Simulation summary

compound & space group & method & states at the Fermi level per eV per atom of its element (Yb 5d) & states at the Fermi level per eV per atom of its element (Yb 4f) & states at the Fermi level per eV per atom of its element (Pu 6d) & states at the Fermi level per eV per atom of its element (Pu 5f) & states at the Fermi level per eV per atom of its element (Ru 4d) \\
\hline
YbPuRu2 & R-3m & DFT-r2SCAN & 0.29 & 1.76 & 0.28 & 0.94 & 0.56 \\